[DFT-HSE06] cubic yttrium oxide (Ia-3, cubic), N incorporated on the O sublattice (N_O): trap level Et − Ev (4+/2+) = 1.28 eV, trap depth Ec − Et (4+/2+) = 4.38 eV, trap level Et − Ev (2+/0) = 1.78 eV, trap depth Ec − Et (2+/0) = 3.88 eV, trap level Et − Ev (0/1-) = 2.44 eV, trap depth Ec − Et (0/1-) = 3.22 eV
[DD-RSH-CAM] YZnAsO (P4/nmm, tetragonal), As-on-O antisite defect (As_O) (remark: further charges may be stable): trap level Et − Ev (2+/1+) = 0.30 eV, trap depth Ec − Et (2+/1+) = 1.56 eV, trap level Et − Ev (1+/0) = 0.90 eV, trap depth Ec − Et (1+/0) = 0.96 eV, trap level Et − Ev (0/1-) = 1.39 eV, trap depth Ec − Et (0/1-) = 0.47 eV
[DD-RSH-CAM] ordered ZnGe0.5Si0.5P2 (I-4, tetragonal), As incorporated on the Si sublattice (As_Si): trap level Et − Ev (1+/0) = 1.57 eV, trap depth Ec − Et (1+/0) = 0.38 eV, trap level Et − Ev (0/1-) = 1.90 eV, trap depth Ec − Et (0/1-) = 0.05 eV
[r2SCAN+rVV10 with HSE06 band edges] C16H13ClO2S (P-1, triclinic), F incorporated on the O sublattice (F_O), site 2i at 0.31 0.68 0.3: trap level Et − Ev (1+/0) = 0.72 eV, trap depth Ec − Et (1+/0) = 2.76 eV, trap level Et − Ev (0/1-) = 1.68 eV, trap depth Ec − Et (0/1-) = 1.80 eV